Relaxed structures from a DFT study of a Si dangling bond (backed by two Si and one Ge) near the interface of SiO2 on Si0.75Ge0.25(110) strained to Si

They can include metastable forms and reference structures, such as a clean host or a free molecule. Learned potentials proposed many of the starting structures, and made any amorphous part.

A reaction's end (Ge24H7O73Si128, charge +1), relaxed in r2SCAN:
232
Lattice="10.8886 0 0 0 11.5491 0 -0.1192 0.8476 31.2664" pbc="T T T"
Si 1.513 4.109 0.543
Si 1.477 0.332 0.609
Si 1.452 7.912 0.649
Si 7.909 2.213 0.659
Si 7.946 6.045 0.659
Si 2.858 6.057 0.681
Si 2.717 9.894 0.701
Si 6.65 0.219 0.84
Si 2.892 2.206 0.771
Si 6.732 8.048 0.834
Si 8.1 9.943 0.808
Si 6.626 4.146 0.902
Si 0.002 0.315 2.503
Si 9.495 2.217 2.459
Si 0.025 4.13 2.456
Si 9.496 6.029 2.471
Ge 0.014 7.959 2.571
Si 9.546 9.934 2.629
Si 4.012 6.069 2.719
Si 4 9.913 2.679
Si 5.36 0.26 2.773
Si 4.026 2.173 2.791
Ge 5.408 7.996 2.788
Ge 5.351 4.129 2.861
Si 1.234 0.274 4.543
Si 8.156 2.202 4.47
Si 1.284 4.166 4.495
Si 8.196 6.049 4.5
Si 6.784 0.296 4.619
Si 2.658 6.06 4.613
Si 1.294 7.956 4.614
Ge 2.651 9.909 4.626
Ge 8.183 9.911 4.606
Ge 2.605 2.2 4.656
Si 6.85 4.136 4.673
Si 6.824 7.954 4.675
Si 10.848 0.247 6.512
Ge 9.466 2.175 6.484
Ge -0.022 4.156 6.5
Si 4.076 6.049 6.511
Si 9.496 6.093 6.471
Si 5.454 0.263 6.562
Ge 4.073 2.213 6.598
Si 5.464 4.15 6.569
Si 5.43 7.977 6.573
Si 10.858 7.988 6.554
Si 4.078 9.905 6.562
Si 9.506 9.896 6.587
Ge 8.121 6.066 8.43
Ge 1.341 0.272 8.475
Si 6.786 0.271 8.494
Si 2.698 2.224 8.538
Si 8.122 2.194 8.472
Si 1.333 4.112 8.486
Si 6.772 4.107 8.503
Ge 2.713 6.055 8.481
Si 1.334 8.001 8.482
Si 6.746 8.009 8.528
Si 2.734 9.879 8.502
Si 8.14 9.903 8.504
Si 9.487 2.191 10.399
Si -0.015 4.09 10.416
Si 4.073 6.088 10.438
Ge 9.541 6.066 10.407
Si 0.014 8.023 10.438
Si 9.51 9.904 10.42
Si -0.037 11.823 10.443
Si 4.01 2.205 10.473
Ge 5.414 4.128 10.468
Si 5.426 7.99 10.482
Si 4.033 9.867 10.472
Ge 5.402 11.819 10.451
Si 8.132 2.195 12.329
Si 2.677 2.191 12.403
Si 1.316 4.104 12.36
Si 6.781 4.097 12.422
Ge 2.674 6.066 12.361
Ge 8.133 6.056 12.394
Si 1.307 8.023 12.414
Si 6.743 7.995 12.438
Si 2.706 9.903 12.422
Ge 8.159 9.902 12.393
Si 1.343 11.808 12.365
Si 6.774 11.837 12.408
Si 4.055 2.174 14.313
Ge 9.518 2.218 14.263
Si 5.425 4.075 14.341
Si 0.006 4.153 14.308
Ge 4.099 6.068 14.34
Si 9.529 6.065 14.318
Si 5.418 11.828 14.332
Si -0.03 7.983 14.362
Si 5.424 8.035 14.397
Si 4.032 9.922 14.394
Si 9.485 9.869 14.381
Ge 0.014 11.784 14.355
Si 1.455 4.101 16.168
Ge 8.082 6.055 16.213
Si 2.775 2.17 16.272
Ge 8.2 2.195 16.284
Si 6.741 4.093 16.279
Si 2.727 6.036 16.275
Si 8.078 9.911 16.268
Si 1.351 11.85 16.344
Si 6.752 11.829 16.268
Ge 1.308 7.974 16.37
Si 6.694 8.019 16.389
Si 2.71 9.924 16.383
Si 0.193 4.198 18.091
Si 9.521 5.944 18.074
Si 4.108 2.182 18.226
Si 9.667 2.33 18.195
Si 5.441 4.108 18.248
Si 4.036 5.991 18.213
Si 9.409 9.972 18.178
Si 5.445 11.797 18.227
Si 10.669 7.981 18.262
Si -0.037 11.815 18.271
Si 5.294 7.945 18.363
Si 4 9.968 18.388
H 3.183 2.172 19.401
O 8.629 2.753 19.409
O 8.602 5.509 19.382
O 1.048 4.343 19.514
O 6.382 4.109 19.613
O 3.109 5.996 19.577
O 8.522 10.101 19.571
O 0.852 11.584 19.643
O 6.43 11.739 19.552
O 6.122 7.678 19.79
O 3.113 10.242 19.771
Si 7.962 4.131 19.95
Si 1.918 5.35 20.446
Si 0.278 7.93 20.543
Si 7.423 10.862 20.47
Si 1.769 10.646 20.591
O 1.02 6.561 21.032
O 1.051 9.27 21.057
H 9.839 7.95 21.191
Si 6.128 8.188 21.316
O 6.648 9.72 21.322
O 8.261 4.133 21.517
O 8.093 11.889 21.526
O 2.52 4.533 21.697
O 4.65 8.189 22
O 1.98 11.47 21.962
O 7.018 7.217 22.288
O 3.131 2.123 22.616
O 4.981 4.005 22.608
Si 3.384 3.715 22.756
Si 7.716 0.836 23.014
O 6.628 2.021 23.027
Si 8.747 4.604 22.957
O 9.213 6.162 23.04
Si 2.12 0.99 23.161
O 9.995 3.722 23.458
Si 8.126 7.286 23.478
O 0.738 1.687 23.649
Si 6.114 3.425 23.622
Si 4.476 8.327 23.601
O 8.446 8.879 23.663
O 9.059 1.271 23.78
O 7.039 11.175 23.814
O 7.405 4.376 23.863
O 3.237 9.278 23.965
H 0.407 9.624 24.099
Si 10.237 2.29 24.17
O 4.164 6.861 24.243
O 5.845 8.919 24.249
O 2.966 4.083 24.295
Si 7.248 9.713 24.416
O 2.704 11.766 24.464
O 0.819 9.9 24.921
O 7.83 6.866 25.048
Si 2.4 10.248 24.955
O 5.375 3.275 25.073
Si 3.926 3.806 25.575
O 10.147 2.532 25.787
Si 3.641 6.698 25.768
O 2.039 6.927 25.854
O 7.599 9.906 25.987
O 10.305 7.149 26.115
Si 8.839 6.479 26.247
O 9.066 4.881 26.331
O 4.07 5.237 26.353
O 3.288 2.692 26.541
O 2.855 10.036 26.5
H 6.71 12.259 26.497
O 4.373 7.852 26.625
Si 9.499 3.449 26.938
Si 0.826 7.05 26.908
Si 6.777 10.886 26.997
O 5.302 10.296 27.182
Si 4.058 9.301 27.282
O 8.127 2.841 27.607
O 8.162 6.994 27.637
O 1.342 1.329 27.773
Si 2.631 2.279 27.943
O 0.877 5.768 27.877
O 1.026 8.31 27.885
O 10.468 3.603 28.223
H 6.007 4.96 28.477
O 7.468 10.865 28.462
O 9.844 12.037 28.538
O 2.176 3.635 28.715
O 6.947 4.971 28.735
O 9.677 9.416 28.707
Si 0.8 4.482 28.823
O 3.694 1.451 28.855
O 3.825 8.954 28.854
O 5.893 2.769 29.03
Si 7.402 3.279 28.957
Si 7.384 6.656 28.971
Si 0.362 9.187 29.047
Si 0.521 12.136 28.95
O 5.9 7.249 29.054
O 1.097 10.63 29.109
Si 8.934 10.806 29.092
Si 4.759 2.007 29.927
Si 4.729 8.078 29.866
O 8.273 3.144 30.287
O 8.29 6.77 30.282
O 0.644 1.346 30.378
O 0.553 4.884 30.369
O 0.475 8.524 30.515
O 3.794 7.02 30.651
O 8.884 10.913 30.698
O 5.53 0.879 30.774
H 3.529 10.76 30.816
O 4.006 3.04 30.908
O 5.524 9.059 30.86
H 5.577 5.04 31.008

A reaction's end (Ge24H7O73Si128, charge +1), relaxed in r2SCAN:
232
Lattice="10.8886 0 0 0 11.5491 0 -0.1192 0.8476 31.2664" pbc="T T T"
Si 1.503 4.109 0.535
Si 1.511 0.337 0.596
Si 7.972 2.093 0.627
Si 7.985 6.138 0.607
Si 1.456 7.913 0.624
Si 2.854 6.051 0.687
Si 2.73 9.888 0.688
Si 2.91 2.226 0.768
Si 6.692 8.069 0.828
Si 8.096 9.941 0.793
Si 6.615 0.19 0.863
Si 6.852 4.119 1.031
Si 0.026 0.306 2.495
Si 9.505 2.204 2.479
Si 0.025 4.123 2.452
Si 9.491 6.02 2.476
Ge 0.018 7.955 2.554
Si 9.548 9.932 2.616
Si 4.014 6.074 2.718
Si 3.98 9.909 2.686
Si 5.351 0.244 2.799
Si 4.035 2.166 2.792
Ge 5.398 8.005 2.793
Ge 5.364 4.129 2.855
Si 1.238 0.273 4.545
Si 8.161 2.189 4.482
Si 1.282 4.162 4.495
Si 8.198 6.05 4.506
Si 6.787 0.286 4.632
Si 2.666 6.048 4.618
Si 1.293 7.943 4.607
Ge 2.643 9.9 4.633
Ge 8.194 9.907 4.602
Ge 2.611 2.203 4.659
Si 6.866 4.13 4.682
Si 6.826 7.954 4.672
Si 10.853 0.245 6.515
Ge 9.469 2.171 6.494
Ge -0.02 4.152 6.503
Si 4.08 6.046 6.517
Si 9.497 6.089 6.476
Si 5.455 0.255 6.571
Ge 4.076 2.206 6.603
Si 5.464 4.145 6.571
Si -0.025 7.98 6.552
Si 5.434 7.974 6.573
Si 4.077 9.898 6.565
Si 9.514 9.891 6.585
Ge 8.123 6.062 8.434
Ge 1.344 0.267 8.479
Si 6.789 0.264 8.5
Si 2.7 2.22 8.542
Si 8.123 2.188 8.478
Si 1.336 4.108 8.488
Si 6.776 4.103 8.504
Ge 2.717 6.051 8.485
Si 1.337 7.996 8.482
Si 6.749 8.006 8.529
Si 2.737 9.874 8.506
Si 8.146 9.898 8.502
Si 9.489 2.187 10.402
Si -0.013 4.086 10.417
Si 4.077 6.085 10.441
Ge 9.543 6.062 10.409
Si 0.016 8.019 10.438
Si 9.513 9.899 10.42
Si -0.035 11.819 10.446
Si 4.013 2.201 10.475
Ge 5.416 4.124 10.469
Si 5.429 7.987 10.483
Si 4.035 9.863 10.476
Ge 5.405 11.814 10.455
Si 8.134 2.191 12.331
Si 2.679 2.187 12.404
Si 1.319 4.101 12.36
Si 6.784 4.093 12.422
Ge 2.676 6.064 12.364
Ge 8.134 6.053 12.395
Si 1.308 8.019 12.414
Si 6.745 7.993 12.44
Si 2.707 9.9 12.425
Ge 8.162 9.899 12.393
Si 1.344 11.805 12.368
Si 6.777 11.834 12.411
Si 4.057 2.172 14.314
Ge 9.52 2.216 14.265
Si 5.426 4.072 14.341
Si 0.008 4.151 14.306
Ge 4.101 6.066 14.341
Si 9.531 6.063 14.318
Si 5.419 11.825 14.332
Si -0.028 7.981 14.362
Si 5.426 8.033 14.399
Si 4.032 9.92 14.397
Si 9.487 9.866 14.382
Ge 0.016 11.781 14.358
Si 1.457 4.099 16.164
Ge 8.08 6.054 16.208
Si 2.778 2.168 16.272
Ge 8.2 2.192 16.284
Si 6.741 4.091 16.279
Si 2.729 6.035 16.275
Si 8.079 9.909 16.267
Si 1.354 11.849 16.347
Si 6.752 11.826 16.267
Ge 1.31 7.973 16.37
Si 6.693 8.019 16.392
Si 2.712 9.924 16.387
Si 0.191 4.195 18.084
Si 9.521 5.943 18.066
Si 4.11 2.181 18.227
Si 9.666 2.328 18.193
Si 4.034 5.991 18.216
Si 9.412 9.969 18.177
Si 5.448 11.798 18.228
Si 5.441 4.109 18.251
Si 10.67 7.977 18.258
Si -0.036 11.812 18.274
Si 5.292 7.946 18.369
Si 4 9.97 18.395
H 3.181 2.171 19.398
O 8.625 2.755 19.401
O 8.598 5.511 19.368
O 1.048 4.339 19.502
O 6.441 11.744 19.544
O 6.383 4.111 19.613
O 3.101 5.997 19.572
O 8.524 10.099 19.566
O 0.852 11.581 19.645
O 6.117 7.68 19.794
O 3.113 10.25 19.773
Si 7.964 4.134 19.949
Si 1.914 5.342 20.443
Si 0.273 7.922 20.541
Si 7.43 10.866 20.468
Si 1.766 10.642 20.598
O 1.01 6.55 21.026
O 1.052 9.259 21.045
H 9.831 7.947 21.179
Si 6.12 8.197 21.321
O 6.647 9.728 21.313
O 8.279 4.14 21.508
O 8.105 11.892 21.519
O 2.515 4.517 21.684
O 4.638 8.215 21.992
O 1.964 11.456 21.974
O 7.004 7.227 22.293
O 3.128 2.104 22.592
O 4.975 3.997 22.587
Si 3.381 3.696 22.743
Si 7.722 0.843 23.008
O 6.637 2.03 23.003
Si 8.747 4.615 22.957
O 9.205 6.176 23.032
Si 2.114 0.987 23.165
O 9.993 3.732 23.457
Si 8.114 7.291 23.486
O 0.736 1.695 23.645
Si 6.111 3.427 23.606
Si 4.458 8.341 23.597
O 8.43 8.886 23.668
O 9.062 1.277 23.776
O 7.395 4.386 23.844
O 7.034 11.183 23.798
O 3.219 9.29 23.967
Si 10.236 2.3 24.175
O 4.137 6.869 24.213
O 5.827 8.937 24.245
H 0.387 9.637 24.169
O 2.957 4.052 24.279
Si 7.233 9.726 24.416
O 2.698 11.773 24.474
O 7.814 6.866 25.045
O 0.822 9.913 24.979
Si 2.404 10.256 24.979
O 5.37 3.27 25.051
Si 3.926 3.806 25.561
Si 3.622 6.697 25.743
O 10.146 2.541 25.787
O 2.021 6.943 25.841
O 7.577 9.934 25.986
O 10.281 7.15 26.115
O 9.055 4.883 26.323
O 4.035 5.239 26.317
Si 8.809 6.48 26.263
O 3.3 2.697 26.544
O 2.889 10.044 26.516
H 6.606 12.256 26.483
O 4.378 7.844 26.588
Si 9.478 3.452 26.94
Si 0.807 7.068 26.894
Si 6.752 10.899 27.007
Si 4.065 9.262 27.297
O 5.319 10.244 27.281
O 8.141 2.813 27.622
O 8.127 7.023 27.628
O 1.383 1.343 27.787
O 0.876 5.808 27.896
O 1.017 8.342 27.857
Si 2.653 2.318 27.954
O 10.48 3.617 28.207
O 7.487 10.937 28.45
O 9.875 12.065 28.543
O 2.18 3.669 28.723
O 9.684 9.456 28.7
Si 0.793 4.504 28.812
O 3.717 1.524 28.893
O 3.815 8.842 28.854
Si 0.549 12.151 28.95
Si 7.483 3.348 28.992
O 7.373 4.95 29.007
Si 7.441 6.553 28.991
Si 0.364 9.207 29.028
O 5.96 2.834 29.109
O 5.927 7.123 29.131
O 1.118 10.642 29.122
Si 8.944 10.847 29.08
Si 4.811 2.072 29.933
Si 4.761 7.996 29.855
O 8.342 2.898 30.311
O 8.342 6.996 30.284
O 0.668 1.36 30.383
O 0.544 4.886 30.371
O 0.485 8.527 30.494
O 3.838 6.96 30.705
O 8.879 10.933 30.694
O 5.487 0.901 30.811
O 5.511 9.039 30.839
H 3.555 10.741 30.815
O 4.076 3.131 30.944
H 5.633 5.289 30.874
H 5.277 4.609 31.08

A reaction's end (Ge24H7O73Si128, charge +1), relaxed in HSE06:
232
Lattice="10.8886 0 0 0 11.5491 0 -0.1192 0.8476 31.2664" pbc="T T T"
Si 1.501 0.323 0.637
Si 1.47 4.053 0.565
Si 7.977 6.097 0.641
Si 1.475 7.936 0.609
Si 7.946 2.153 0.653
Si 2.756 9.899 0.713
Si 2.909 2.199 0.799
Si 2.772 6.016 0.814
Si 8.071 9.954 0.797
Si 6.619 0.228 0.868
Si 6.714 4.141 0.874
Si 6.714 8.047 0.871
Si 0.007 0.301 2.515
Si 9.491 2.194 2.48
Si -0.001 4.117 2.478
Si 9.496 6.03 2.475
Ge 0.032 7.948 2.557
Si 9.542 9.923 2.611
Si 3.989 9.914 2.714
Si 5.354 0.25 2.803
Si 4.049 2.179 2.809
Ge 5.406 4.119 2.833
Si 4.047 6.057 2.765
Ge 5.402 8.013 2.821
Si 8.16 2.191 4.482
Si 1.283 4.16 4.5
Si 8.207 6.049 4.505
Si 1.233 0.27 4.552
Si 6.79 0.286 4.633
Si 2.659 6.048 4.633
Si 1.3 7.948 4.613
Ge 8.197 9.903 4.605
Ge 2.61 2.199 4.662
Si 6.868 4.134 4.677
Si 6.833 7.947 4.695
Ge 2.644 9.906 4.653
Si 10.852 0.244 6.519
Ge 9.467 2.169 6.493
Ge -0.021 4.152 6.506
Si 4.086 6.044 6.521
Si 9.5 6.091 6.474
Si 5.462 0.255 6.571
Ge 4.082 2.208 6.601
Si 5.473 4.146 6.565
Si -0.025 7.982 6.553
Si 5.435 7.973 6.585
Si 4.086 9.899 6.575
Si 9.515 9.89 6.588
Ge 8.124 6.064 8.429
Ge 1.348 0.268 8.478
Si 6.793 0.265 8.498
Si 2.704 2.222 8.539
Si 8.124 2.19 8.476
Si 1.338 4.106 8.488
Si 6.777 4.102 8.5
Ge 2.717 6.052 8.484
Si 1.34 7.999 8.477
Si 6.75 8.009 8.534
Si 2.74 9.874 8.508
Si 8.147 9.899 8.501
Si 9.49 2.187 10.396
Si -0.011 4.084 10.412
Si 4.08 6.089 10.436
Ge 9.549 6.064 10.401
Si 0.02 8.023 10.43
Si 9.515 9.901 10.413
Si -0.035 11.82 10.441
Si 4.013 2.202 10.47
Ge 5.417 4.125 10.463
Si 5.431 7.989 10.485
Si 4.037 9.861 10.474
Ge 5.405 11.815 10.45
Si 8.135 2.193 12.321
Si 2.678 2.187 12.394
Si 1.321 4.101 12.35
Si 6.786 4.093 12.413
Ge 2.675 6.067 12.355
Ge 8.136 6.055 12.384
Si 1.309 8.025 12.404
Si 6.746 7.995 12.438
Si 2.709 9.902 12.418
Ge 8.164 9.9 12.386
Si 1.347 11.805 12.357
Si 6.779 11.837 12.403
Si 4.059 2.171 14.297
Ge 9.525 2.218 14.25
Si 5.425 4.071 14.324
Si 0.012 4.155 14.293
Ge 4.105 6.069 14.33
Si 9.537 6.067 14.302
Si -0.024 7.983 14.35
Ge 0.019 11.781 14.345
Si 5.42 11.827 14.32
Si 5.428 8.039 14.394
Si 4.034 9.923 14.386
Si 9.488 9.865 14.373
Si 1.465 4.1 16.144
Ge 8.077 6.06 16.185
Si 2.783 2.169 16.253
Ge 8.201 2.193 16.267
Si 6.745 4.092 16.252
Si 2.732 6.036 16.263
Si 8.078 9.911 16.254
Si 6.754 11.826 16.251
Si 1.359 11.851 16.33
Ge 1.311 7.975 16.357
Si 6.691 8.024 16.388
Si 2.713 9.927 16.371
Si 9.522 5.942 18.037
Si 0.194 4.199 18.057
Si 4.121 2.183 18.2
Si 9.674 2.332 18.171
Si 5.453 4.107 18.22
Si 4.043 5.984 18.198
Si 10.662 7.979 18.238
Si 9.412 9.976 18.16
Si 5.451 11.797 18.209
Si -0.031 11.817 18.252
Si 5.283 7.949 18.364
Si 3.996 9.977 18.379
O 8.604 5.506 19.337
H 3.196 2.179 19.371
O 8.649 2.758 19.388
O 1.045 4.346 19.475
O 8.529 10.113 19.549
O 6.436 11.735 19.528
O 6.399 4.1 19.575
O 3.119 5.968 19.556
O 0.851 11.592 19.623
O 6.088 7.687 19.799
O 3.113 10.272 19.754
Si 7.974 4.133 19.92
Si 1.917 5.337 20.417
Si 0.281 7.922 20.516
Si 7.43 10.867 20.451
Si 1.761 10.651 20.574
O 1.03 6.558 20.991
O 1.058 9.262 21.004
H 9.851 7.942 21.176
Si 6.111 8.208 21.321
O 6.655 9.728 21.298
O 8.278 4.152 21.481
O 8.097 11.891 21.508
O 2.496 4.508 21.664
O 4.636 8.242 22.005
O 1.935 11.453 21.961
O 6.988 7.242 22.302
O 3.09 2.098 22.576
O 4.951 3.97 22.557
Si 3.358 3.685 22.719
Si 8.723 4.616 22.936
Si 7.71 0.836 22.994
O 6.627 2.021 22.986
O 9.179 6.175 23.028
Si 2.078 0.984 23.151
O 9.957 3.725 23.45
Si 8.095 7.289 23.496
O 0.705 1.691 23.639
Si 6.091 3.416 23.577
Si 4.453 8.353 23.606
O 8.417 8.881 23.687
O 9.042 1.268 23.773
O 7.362 4.389 23.805
O 7.022 11.177 23.783
O 3.22 9.303 23.985
Si 10.207 2.3 24.17
O 4.119 6.884 24.215
H 0.378 9.643 24.241
O 2.948 4.051 24.253
O 5.817 8.938 24.267
Si 7.222 9.73 24.42
O 2.666 11.777 24.462
O 5.354 3.257 25.021
O 0.839 9.897 25.04
Si 2.411 10.268 24.995
O 7.806 6.858 25.053
Si 3.914 3.792 25.532
Si 3.594 6.676 25.732
O 10.117 2.545 25.78
O 1.994 6.905 25.837
O 7.561 9.956 25.984
O 10.272 7.126 26.123
O 9.021 4.875 26.337
O 4.027 5.223 26.289
Si 8.795 6.471 26.274
O 3.281 2.689 26.51
O 2.943 10.078 26.523
H 6.466 12.213 26.506
O 4.326 7.81 26.613
Si 9.461 3.448 26.946
Si 0.795 7.063 26.899
Si 6.731 10.875 27.034
Si 4.054 9.229 27.318
O 5.364 10.123 27.399
O 8.134 7.042 27.638
O 8.148 2.797 27.653
O 1.398 1.346 27.808
O 1.017 8.361 27.827
Si 2.667 2.326 27.939
O 0.871 5.843 27.945
O 10.491 3.631 28.186
O 7.52 10.966 28.439
O 9.904 12.066 28.575
O 2.19 3.689 28.682
O 9.703 9.467 28.719
Si 0.799 4.505 28.809
O 3.755 1.547 28.854
O 3.777 8.784 28.885
Si 7.487 3.355 29.017
O 7.42 4.957 28.975
Si 7.478 6.548 29.007
Si 0.383 9.214 29.018
Si 0.576 12.15 28.972
O 5.955 2.879 29.124
O 5.945 7.121 29.12
O 1.145 10.64 29.123
Si 8.962 10.857 29.096
Si 4.824 8.019 29.823
Si 4.804 2.11 29.936
O 8.335 2.913 30.337
O 8.337 7.009 30.307
O 0.699 1.342 30.407
O 0.565 4.859 30.377
O 0.538 8.519 30.473
H 4.389 5.988 30.711
O 3.88 6.829 30.682
O 8.859 10.922 30.702
O 5.488 0.945 30.817
H 3.576 10.779 30.838
O 3.993 3.114 30.921
O 5.462 8.986 30.911
H 5.619 5.003 31.001

A reaction's end (Ge24H7O73Si128, charge +1), relaxed in HSE06:
232
Lattice="10.8886 0 0 0 11.5491 0 -0.1192 0.8476 31.2664" pbc="T T T"
Si 1.502 4.106 0.544
Si 1.516 0.334 0.619
Si 7.983 6.143 0.617
Si 1.456 7.915 0.636
Si 7.972 2.097 0.65
Si 2.85 6.051 0.691
Si 2.732 9.886 0.711
Si 2.911 2.227 0.785
Si 6.686 8.069 0.84
Si 8.083 9.946 0.799
Si 6.608 0.198 0.88
Si 6.849 4.124 1.052
Si 0.022 0.307 2.507
Si 9.506 2.205 2.493
Si 0.02 4.125 2.457
Si 9.488 6.02 2.482
Ge 0.014 7.956 2.563
Si 9.544 9.935 2.616
Si 4.006 6.077 2.724
Si 3.978 9.911 2.704
Si 5.346 0.246 2.815
Si 4.034 2.166 2.805
Ge 5.393 8.006 2.807
Ge 5.356 4.134 2.875
Si 8.157 2.19 4.487
Si 1.277 4.167 4.497
Si 8.198 6.052 4.509
Si 1.232 0.273 4.552
Si 6.785 0.288 4.639
Si 2.661 6.05 4.622
Si 1.29 7.944 4.615
Ge 2.639 9.902 4.648
Ge 8.193 9.909 4.605
Ge 2.603 2.205 4.666
Si 6.868 4.133 4.691
Si 6.826 7.954 4.681
Si 10.849 0.245 6.518
Ge 9.466 2.172 6.496
Ge -0.023 4.155 6.504
Si 4.08 6.048 6.515
Si 9.496 6.093 6.476
Si 5.455 0.256 6.575
Ge 4.075 2.208 6.605
Si 5.463 4.148 6.574
Si 5.432 7.975 6.577
Si 10.86 7.983 6.556
Si 4.079 9.899 6.572
Si 9.511 9.891 6.587
Ge 8.12 6.066 8.43
Ge 1.344 0.268 8.478
Si 6.789 0.266 8.5
Si 2.698 2.223 8.542
Si 8.12 2.19 8.478
Si 1.335 4.109 8.488
Si 6.774 4.104 8.503
Ge 2.715 6.054 8.483
Si 1.336 8 8.48
Si 6.746 8.011 8.53
Si 2.737 9.874 8.508
Si 8.143 9.9 8.501
Si 9.488 2.188 10.397
Si -0.014 4.086 10.412
Si 4.076 6.09 10.436
Ge 9.545 6.065 10.402
Si 0.017 8.024 10.432
Si 9.512 9.902 10.414
Si -0.038 11.821 10.441
Si 4.009 2.203 10.472
Ge 5.412 4.126 10.465
Si 5.428 7.99 10.482
Si 4.034 9.862 10.474
Ge 5.402 11.815 10.452
Si 8.133 2.193 12.322
Si 2.675 2.188 12.396
Si 1.319 4.102 12.351
Si 6.784 4.094 12.414
Ge 2.673 6.068 12.356
Ge 8.134 6.055 12.386
Si 1.307 8.025 12.406
Si 6.743 7.995 12.436
Si 2.706 9.902 12.419
Ge 8.161 9.9 12.387
Si 1.344 11.805 12.357
Si 6.777 11.837 12.405
Si 4.057 2.172 14.298
Ge 9.523 2.218 14.25
Si 5.423 4.072 14.326
Si 0.01 4.155 14.295
Ge 4.103 6.069 14.332
Si 9.535 6.066 14.305
Ge 0.017 11.78 14.346
Si 5.417 11.827 14.321
Si -0.027 7.983 14.351
Si 5.426 8.038 14.392
Si 4.032 9.923 14.386
Si 9.486 9.865 14.374
Si 1.463 4.1 16.147
Ge 8.077 6.058 16.188
Si 2.782 2.169 16.254
Ge 8.201 2.192 16.267
Si 6.744 4.091 16.254
Si 2.73 6.036 16.266
Si 8.076 9.91 16.255
Si 6.753 11.826 16.251
Si 1.359 11.851 16.33
Ge 1.308 7.974 16.359
Si 6.69 8.023 16.386
Si 2.712 9.926 16.371
Si 9.521 5.94 18.042
Si 0.196 4.199 18.064
Si 4.119 2.182 18.201
Si 9.675 2.331 18.172
Si 5.451 4.105 18.221
Si 4.043 5.983 18.201
Si 10.659 7.979 18.241
Si 9.411 9.977 18.161
Si 5.449 11.796 18.209
Si -0.031 11.817 18.251
Si 5.284 7.947 18.363
Si 3.996 9.975 18.379
O 8.603 5.502 19.341
H 3.193 2.178 19.371
O 8.645 2.754 19.386
O 1.048 4.344 19.482
O 6.434 11.735 19.526
O 6.397 4.098 19.576
O 3.122 5.963 19.561
O 8.532 10.122 19.551
O 0.853 11.59 19.621
O 6.099 7.688 19.79
O 3.113 10.27 19.753
Si 7.973 4.128 19.923
Si 1.919 5.336 20.425
Si 0.282 7.923 20.518
Si 7.429 10.87 20.453
Si 1.763 10.651 20.574
O 1.032 6.559 20.992
O 1.058 9.263 21.005
H 9.851 7.942 21.176
Si 6.122 8.202 21.315
O 6.658 9.725 21.294
O 8.276 4.141 21.483
O 8.089 11.899 21.508
O 2.497 4.514 21.677
O 4.647 8.226 21.997
O 1.937 11.455 21.958
O 7.007 7.235 22.287
O 3.087 2.101 22.576
O 4.95 3.97 22.572
Si 3.356 3.686 22.733
Si 8.725 4.609 22.937
Si 7.706 0.834 23
O 6.622 2.018 23.005
O 9.19 6.165 23.021
Si 2.08 0.982 23.152
O 9.957 3.716 23.451
Si 8.111 7.285 23.484
O 0.703 1.684 23.639
Si 6.09 3.417 23.591
Si 4.465 8.346 23.599
O 8.435 8.877 23.668
O 9.04 1.262 23.779
O 7.365 4.389 23.808
O 7.022 11.166 23.777
O 3.243 9.313 23.968
Si 10.207 2.291 24.172
O 4.115 6.882 24.211
O 5.84 8.917 24.25
H 0.398 9.636 24.181
O 2.945 4.042 24.269
Si 7.238 9.719 24.409
O 2.67 11.776 24.46
O 5.357 3.269 25.038
O 7.824 6.86 25.044
O 0.841 9.888 24.991
Si 2.414 10.26 24.98
Si 3.916 3.803 25.549
Si 3.609 6.697 25.739
O 10.121 2.539 25.783
O 2.01 6.937 25.855
O 7.589 9.946 25.97
O 10.277 7.134 26.14
O 9.036 4.876 26.329
O 4.027 5.238 26.296
Si 8.802 6.473 26.272
O 3.295 2.701 26.54
O 2.916 10.055 26.511
H 6.586 12.253 26.467
O 4.367 7.836 26.589
Si 9.473 3.452 26.944
Si 0.804 7.07 26.913
Si 6.76 10.9 26.994
Si 4.078 9.257 27.295
O 5.343 10.221 27.281
O 8.113 7.014 27.633
O 8.15 2.816 27.652
O 1.399 1.342 27.812
O 0.884 5.827 27.929
O 1.009 8.351 27.863
Si 2.662 2.327 27.957
O 10.494 3.63 28.191
O 7.508 10.956 28.426
O 9.893 12.068 28.567
O 2.186 3.678 28.716
O 9.689 9.467 28.721
Si 0.801 4.508 28.817
O 3.737 1.548 28.892
O 3.83 8.841 28.852
Si 7.494 3.355 29.019
O 7.378 4.953 29.03
Si 7.439 6.553 29.003
Si 0.367 9.214 29.041
Si 0.565 12.15 28.971
O 5.973 2.844 29.142
O 5.925 7.113 29.148
O 1.127 10.642 29.138
Si 8.949 10.857 29.086
Si 4.813 2.087 29.95
Si 4.761 7.993 29.862
O 8.349 2.914 30.34
O 8.335 6.997 30.297
O 0.685 1.35 30.405
O 0.553 4.868 30.379
O 0.492 8.535 30.505
O 3.831 6.966 30.711
O 8.846 10.94 30.694
O 5.479 0.915 30.831
O 5.51 9.029 30.849
H 3.561 10.742 30.843
H 5.644 5.295 30.899
O 4.071 3.137 30.959
H 5.299 4.613 31.126
